| compound | system | theory | remark | result |
|---|---|---|---|---|
| amorphous In-Ga-Zn oxide (In:Ga:Zn = 2:1:3) | O atom (bonded to 1 In, 1 Ga and 2 Zn; 3.12 Å from the defect) at an O vacancy holding one H (charge -1; as H on metal; the missing O was bonded to 2 In and 2 Zn; nearest metals In at 2.2 Å, In at 2.3 Å, Zn at 2.4 Å, Ga at 2.9 Å and Zn at 3.0 Å) | LAK on r2SCAN geometries | such values missed their lab check; a learned potential made the glass; it may ionize in a larger cell; metals trap two of the electrons, and in HSE06 such forms are almost never as stable as charge +1 | ¹⁷O quadrupole coupling C_Q (eQV_zz/h) 2.97 MHz |
| amorphous multicomponent oxide with In, Ga and Zn cations in a mole ratio of 1:3:6 | O atom (bonded to 1 In, 2 Ga and 1 Zn; 3.71 Å from the defect) at two interstitial H from a split H2 (charge 0; as one H on metal and a hydroxyl; the metals nearest to either H are Zn at 1.7 Å, Zn at 1.8 Å, Ga at 2.3 Å, Zn at 2.5 Å and In at 2.7 Å) | HSE06 on r2SCAN geometries | such values missed their lab check; a learned potential made the glass | ¹⁷O quadrupole coupling C_Q (eQV_zz/h) -2.39 MHz |
| amorphous In-Ga mixed oxide with a molar In-to-Ga ratio of 2:1 | O atom (bonded to 1 In and 2 Ga; 2.73 Å from the defect) at an O vacancy holding two H (charge +2; as one H on metal and a hydroxyl; the missing O was bonded to 1 In and 2 Ga; nearest metals Ga at 1.8 Å, Ga at 2.0 Å, In at 2.6 Å, In at 3.3 Å and In at 3.3 Å) | HSE06 on r2SCAN geometries | such values missed their lab check; a learned potential made the glass; includes a lasting rearrangement of the glass | ¹⁷O quadrupole coupling C_Q (eQV_zz/h) 5.63 MHz |
| amorphous In-Ga oxide (In:Ga = 1:2) | O atom (bonded to 1 In and 2 Ga at 1.87 to 2.18 Å), defect-free, quenched sample 5 | HSE06 on r2SCAN geometries | such values missed their lab check; a learned potential made the glass | ¹⁷O quadrupole coupling C_Q (eQV_zz/h) 5.11 MHz |
| amorphous multicomponent oxide with In, Ga and Zn cations in a mole ratio of 3:2:1 | O atom (bonded to 2 In and 1 Ga; 3.97 Å from the defect) at interstitial H (charge -1; as a hydroxyl; nearest metals In at 2.6 Å, Zn at 2.6 Å, In at 2.7 Å, Ga at 2.8 Å and Ga at 3.0 Å) | LAK on r2SCAN geometries | such values missed their lab check; a learned potential made the glass; it may ionize in a larger cell; metals trap two of the electrons, and in HSE06 such forms are almost never as stable as charge +1 | ¹⁷O quadrupole coupling C_Q (eQV_zz/h) 3.84 MHz |
| amorphous In-Zn mixed oxide with a molar In-to-Zn ratio of 1:5 | O atom (bonded to 4 Zn; 3.99 Å from the defect) at an O vacancy (charge 0; the missing O was bonded to 1 In and 3 Zn; nearest metals Zn at 1.7 Å, In at 1.8 Å, Zn at 2.1 Å, Zn at 2.2 Å and Zn at 3.2 Å) | r²SCAN | such values missed their lab check; a learned potential made the glass; includes a lasting rearrangement of the glass | ¹⁷O quadrupole coupling C_Q (eQV_zz/h) 2.45 MHz; asymmetry parameter of the nuclear quadrupole interaction 0.46 |
| amorphous multicomponent oxide with In, Ga and Zn cations in a mole ratio of 1:3:2 | O atom (bonded to 2 Ga and 1 Zn; 3.62 Å from the defect) at interstitial H (charge -1; as H on metal; nearest metals Ga at 1.8 Å, Zn at 1.8 Å, Zn at 2.8 Å, In at 2.9 Å and Ga at 3.1 Å) | HSE06 on r2SCAN geometries | such values missed their lab check; a learned potential made the glass; usually not the lowest form at this charge | ¹⁷O quadrupole coupling C_Q (eQV_zz/h) 4.31 MHz |
| amorphous InGaZnO₄ with a low mass density of 5.24 g cm⁻³ | O atom (bonded to 1 In and 2 Zn; to 1 In, 1 Ga and 2 Zn without the defect; 3.46 Å from the defect) at an O vacancy with one H 3.1 Å away (charge -1; as H on metal; the missing O was bonded to 1 In, 2 Ga and 1 Zn; the metals nearest to the vacant site are Zn at 1.6 Å, In at 2.0 Å, Ga at 2.3 Å, In at 3.2 Å and Ga at 3.4 Å) | HSE06 on r2SCAN geometries | such values missed their lab check; a learned potential made the glass; it may ionize in a larger cell; metals trap two of the electrons, and in HSE06 such forms are almost never as stable as charge +1 | ¹⁷O quadrupole coupling C_Q (eQV_zz/h) 4.36 MHz |